Calculated properties

| compound | symmetry | case | functional | remark | result |
|---|---|---|---|---|---|
| CrIrTe | Cmcm | +2.4% shear strain between [010] and [001] | DFT (PBEsol) | - | DOS within ~0.2 eV of EF 0.404 states/eV per atom |
| CrFe2Pd2 intermetallic | I4/mmm, tetragonal | at 1.5 GPa | DFT (PBEsol) | doubtful; without LO-TO splitting | highest phonon wavenumber at q = 0 (without LO–TO splitting) 252 cm⁻¹ |
| TaRh intermetallic | P2/m, monoclinic | - | r2SCAN meta-GGA | - | volume 15.7 A^3/atom |
| calcium aluminum carbide CaAl2C2 | P-3m1, trigonal | at 4 GPa | r2SCAN meta-GGA | - | lowest zone-center optical phonon frequency (negative if imaginary) 213.2 cm⁻¹; κl,avg (300 K) 35.49 W/mK; κph(300 K) perpendicular to the c axis 41.24 W/mK; κL,c(300 K) 23.97 W/mK; isotopically pure lattice thermal conductivity κ_pure at 300 K, averaged over x, y and z 36.62 W/mK |
| Zn6S5O | Pm | - | r2SCAN50+SOC | - | volume 18.1 A^3/atom |
| scandium gallium oxide Sc3GaO | Pmmm, orthorhombic | - | HSE06 hybrid DFT | - | DOS within ~0.2 eV of EF 0.385 states/eV per atom |
| titanium niobium molybdenum nitride Ti4NbMo3N4 | I4mm, tetragonal | - | SevenNet-l3i5 (machine-learned potential) | - | formation enthalpy -1.12 eV per atom |
| PtAu2 | C2/m | +2.4% uniaxial strain along [100], other dimensions held | EAM (force field) | - | lowest zone-center optical phonon frequency (negative if imaginary) 47.70 cm⁻¹ |
| K2FeGeTe4 | I-42m, tetragonal | - | HSE06 hybrid DFT | doubtful: the cell isn't fully relaxed | formation enthalpy -0.64 eV per atom |
| zirconium vanadium carbide ZrVC | Cmmm, orthorhombic | - | r2SCAN+SOC | - | DOS within ~0.2 eV of EF 0.622 states/eV per atom |
| HfTiB4 | P6/mmm | - | DFT (PBEsol) | without LO-TO splitting | highest phonon wavenumber at q = 0 (without LO–TO splitting) 867 cm⁻¹ |
| CsKGaInCl6 | R3, rhombohedral | - | DFT (PBEsol) | - | mh* (harmonic average over directions) 0.910 m0; isotropic shear modulus μ (Hill approximation) 6.24 GPa; E_VRH 17.02 GPa; stiffness matrix element C11 30.93 GPa; stiffness matrix element C12 17.87 GPa |
| RhCo3Pt2 | P2/m | - | r2SCAN meta-GGA | - | DOS within ~0.2 eV of EF 0.761 states/eV per atom; spin polarization near the Fermi level -60.28 %; highest spin magnetic moment among all atomic sites 2.251 μ_B |
| K2LiP | R3m | - | PET-MAD-S 1.6 (machine-learned potential) | doubtful: it relaxed to a cell whose proportions differ from the given one's by over 8% | volume 28.7 A^3/atom |
| Ta2Nb3CN4 | P3m1, trigonal | - | DFT (PBEsol) | - | stiffness matrix element C33 824.0 GPa; stiffness matrix element C44 202.5 GPa; Hill-averaged Poisson ratio 0.235; aggregate compressional wave velocity VP 7.546 km s⁻¹; aggregate shear-wave velocity VS 4.442 km s⁻¹; θD from the mean sound velocity 664.0 K |
| scandium gold carbide Sc2Au2C | R-3m, rhombohedral | - | vdW-DF-cx | - | DOS within ~0.2 eV of EF 0.255 states/eV per atom |